Calculated properties

| formula | case | functional | remark | mean Cl-Al bond length (added Cl bonded to 1 Al) [Å] |
|---|---|---|---|---|
| initially unpassivated aluminum (100) surface with chlorine adsorbed to an areal density of 6.3 atoms/nm² | periodic surface cell, 1.27 nm² in area | r2SCAN+rVV10 | a rebuilt layer, which a real surface needn't reach | 2.092 |